Simulation summary

Ba2AuSb (space group Fm-3m) by r2SCAN => heat of formation -1.12 eV atom⁻¹
Zn2GeSiP4 (space group I-4) by PBEsol+U => conduction-band effective mass 0.45 m₀
Zn5NiO6 (space group C2/m), shear strain of +3% between the [100] and [010] directions by HSE06 => calculated electronic band gap 2.67 eV
Y3Sb2Te (space group P-3m1) by r2SCAN => ρ × λ parallel to the c axis 34.27 10⁻¹⁶ Ω m²
NaAgGa2O4 (space group R-3m), 1 + 1 superlattice by B3LYP => onset of the high-absorption region (α ≥ 10/μm) 4.659 eV, R(589 nm) 12.70 %, index of refraction at 589 nm 2.107, k (589 nm) 0.000, index of refraction at 193 nm 2.069, k (193 nm) 1.050
YTeO (space group Cmce) by PBEsol => calculated electronic band gap 0.00 eV
NiAu3 (space group I4/mmm) by PBEsol => atomic volume 15.4 Å³/atom
HgCd2ZnTe4 (space group I-4) by PET-MAD-S 1.6 (machine-learned potential) => atomic volume 33.4 Å³/atom
Li2InGaSe2Te2 (space group C2) by r²SCAN+rVV10 => atomic volume 27.5 Å³/atom
Na2PbGeSe4 (space group Cm) by BLYP => calculated electronic band gap 1.48 eV
Pd3Mg2In (space group P-3m1) by PET-OMAD-S (machine-learned potential) => bulk modulus K 109 GPa
A15 Ta3Au (space group Pm-3n), +0.5% uniaxial strain along [001] by EAM (force field) (remark: without LO-TO splitting) => maximum zone-center phonon frequency (no LO-TO splitting) 197 cm^-1
Pt8B3C (space group P422), fixed Fe8B3C cell by MACE-MPA-0 (machine-learned potential) => lowest optical-branch frequency at the BZ center (negative for an imaginary mode) -140.1 cm^-1
BaIrF6 (space group R-3m) by LDA+SOC => net magnetization 0.06 Bohr magnetons per atom
Pd4CuAl3 (space group P4/mmm) by r2SCAN => resistivity ρ at 300 K 7.7 μΩ-cm
HfZrS4 (space group C2/m), -4.5% uniaxial strain along [010] by r²SCAN+D3(BJ) => longest center-to-vertex distance in the S coordination polyhedron 2.574 Å, mean transverse normal strain 0.877 %